Simulation summary

At the r2SCAN level, an In atom (with a share of the trapped electrons; neighbours O at 2.11, 2.16, 2.37 and 2.44 Å; nearest metal Zn at 2.63 Å; 4.04 Å from the defect) at an O vacancy holding one H (charge -1; as H on metal; the missing O was bonded to 1 In and 3 Zn; nearest metals Zn at 1.7 Å, In at 2.0 Å, Zn at 2.3 Å, Zn at 3.1 Å and Zn at 3.2 Å) in amorphous InGaZnO4 of low density (4.75 g/cm³) (remark: a learned potential made the glass; it may ionize in a larger cell; metals trap two of the electrons, and in HSE06 such forms are almost never as stable as charge +1) shows an excess s-electron population in the atomic sphere over that of the same atom in the absence of the defect of 0.21.